Calculated properties

1. wurtzite ZnO in P63mc, Mg on Zn's site next to Sn on Zn's site, charge +1, spin 1/2, about Cs symmetry: HSE (remark: probably depends on the cell's size) net spin on all the Mg atoms 0.01 electrons, net spin on all the O atoms 0.58 electrons, net spin on all the Sn atoms 0.19 electrons, net spin on all the Zn atoms 0.23 electrons